## Ca2UF8 (I4/mmm)
r2SCAN+U shifted to the HSE06 gap results
lowest photon energy with direct absorption coefficient α_dir ≥ 1 μm⁻¹: 6.50 eV
theoretical absorption onset relative to the band gap: 3.04 eV
lowest photon energy with direct absorption coefficient α_dir ≥ 10 μm⁻¹: 7.00 eV
direct optical absorption coefficient α at λ = 589 nm: 0.00 per μm
photovoltaic efficiency limit of a 0.5 μm film from direct optical transitions: 0.1 %

## C₁₂H₁₉Cl₃N₂O (P1)
r2SCAN+rVV10 shifted to the HSE06 gap results
lowest photon energy with direct absorption coefficient α_dir ≥ 1 μm⁻¹: 4.64 eV
theoretical absorption onset relative to the band gap: 0.01 eV
lowest photon energy with direct absorption coefficient α_dir ≥ 10 μm⁻¹: 4.70 eV
direct optical absorption coefficient α at λ = 589 nm: 0.00 per μm
photovoltaic efficiency limit of a 0.5 μm film from direct optical transitions: 0.0 %

## AgAlSiSe₄ (I4̄)
r2SCAN+rVV10 shifted to the HSE06 gap results
lowest photon energy with direct absorption coefficient α_dir ≥ 1 μm⁻¹: 3.44 eV
theoretical absorption onset relative to the band gap: 0.28 eV
lowest photon energy with direct absorption coefficient α_dir ≥ 10 μm⁻¹: 3.72 eV
direct optical absorption coefficient α at λ = 589 nm: 0.00 per μm
photovoltaic efficiency limit of a 0.5 μm film from direct optical transitions: 1.4 %

## Nd₂Te₄O₁₁ (C2/c)
r2SCAN shifted to the HSE06 gap results
remark: 4f levels left out
lowest photon energy with direct absorption coefficient α_dir ≥ 1 μm⁻¹: 4.83 eV
theoretical absorption onset relative to the band gap: 0.18 eV
lowest photon energy with direct absorption coefficient α_dir ≥ 10 μm⁻¹: 4.96 eV
direct optical absorption coefficient α at λ = 589 nm: 0.00 per μm
photovoltaic efficiency limit of a 0.5 μm film from direct optical transitions: 0.0 %

## SrAl₂SiO₃N₂ (P2₁2₁2₁)
r2SCAN shifted to the HSE06 gap results
lowest photon energy with direct absorption coefficient α_dir ≥ 1 μm⁻¹: 6.27 eV
theoretical absorption onset relative to the band gap: 0.98 eV
lowest photon energy with direct absorption coefficient α_dir ≥ 10 μm⁻¹: 6.88 eV
direct optical absorption coefficient α at λ = 589 nm: 0.00 per μm
photovoltaic efficiency limit of a 0.5 μm film from direct optical transitions: 0.0 %

## BaPtO3 (P63cm)
r2SCAN shifted to the HSE06 gap results
lowest photon energy with direct absorption coefficient α_dir ≥ 1 μm⁻¹: 4.04 eV
theoretical absorption onset relative to the band gap: 0.34 eV
lowest photon energy with direct absorption coefficient α_dir ≥ 10 μm⁻¹: 4.52 eV
direct optical absorption coefficient α at λ = 589 nm: 0.00 per μm
photovoltaic efficiency limit of a 0.5 μm film from direct optical transitions: 0.1 %

## Mg(ClO₃)₂·6H₂O (P2₁/c)
r2SCAN+rVV10 shifted to the HSE06 gap results
lowest photon energy with direct absorption coefficient α_dir ≥ 1 μm⁻¹: 7.52 eV
theoretical absorption onset relative to the band gap: 0.04 eV
lowest photon energy with direct absorption coefficient α_dir ≥ 10 μm⁻¹: 7.60 eV
direct optical absorption coefficient α at λ = 589 nm: 0.00 per μm
photovoltaic efficiency limit of a 0.5 μm film from direct optical transitions: 0.0 %

## potassium radium fluoride (K₂RaF₄) (I4₁/amd)
r2SCAN shifted to the HSE06 gap results
lowest photon energy with direct absorption coefficient α_dir ≥ 1 μm⁻¹: 7.69 eV
theoretical absorption onset relative to the band gap: 0.13 eV
lowest photon energy with direct absorption coefficient α_dir ≥ 10 μm⁻¹: 8.88 eV
direct optical absorption coefficient α at λ = 589 nm: 0.00 per μm
photovoltaic efficiency limit of a 0.5 μm film from direct optical transitions: 0.0 %

## praseodymium platinum fluoride (PrPtF₇) (P2₁/c)
r2SCAN shifted to the HSE06 gap results
remark: 4f levels left out
lowest photon energy with direct absorption coefficient α_dir ≥ 1 μm⁻¹: 4.93 eV
theoretical absorption onset relative to the band gap: 0.18 eV
lowest photon energy with direct absorption coefficient α_dir ≥ 10 μm⁻¹: 7.11 eV
direct optical absorption coefficient α at λ = 589 nm: 0.00 per μm
photovoltaic efficiency limit of a 0.5 μm film from direct optical transitions: 0.0 %

## CrF5 (P212121)
r2SCAN+U+rVV10 shifted to the HSE06 gap results
lowest photon energy with direct absorption coefficient α_dir ≥ 1 μm⁻¹: 3.17 eV
theoretical absorption onset relative to the band gap: 0.02 eV
lowest photon energy with direct absorption coefficient α_dir ≥ 10 μm⁻¹: 5.00 eV
direct optical absorption coefficient α at λ = 589 nm: 0.00 per μm
photovoltaic efficiency limit of a 0.5 μm film from direct optical transitions: 2.0 %

## ScVO₂Br₂ (Pmm2)
r2SCAN+U+rVV10 shifted to the HSE06 gap results
lowest photon energy with direct absorption coefficient α_dir ≥ 1 μm⁻¹: 2.76 eV
theoretical absorption onset relative to the band gap: 0.11 eV
lowest photon energy with direct absorption coefficient α_dir ≥ 10 μm⁻¹: 4.81 eV
direct optical absorption coefficient α at λ = 589 nm: 0.00 per μm
photovoltaic efficiency limit of a 0.5 μm film from direct optical transitions: 3.9 %

## C14H14OSe (P-1)
r2SCAN+rVV10 shifted to the HSE06 gap results
lowest photon energy with direct absorption coefficient α_dir ≥ 1 μm⁻¹: 4.42 eV
theoretical absorption onset relative to the band gap: 0.05 eV
lowest photon energy with direct absorption coefficient α_dir ≥ 10 μm⁻¹: 4.59 eV
direct optical absorption coefficient α at λ = 589 nm: 0.00 per μm
photovoltaic efficiency limit of a 0.5 μm film from direct optical transitions: 0.0 %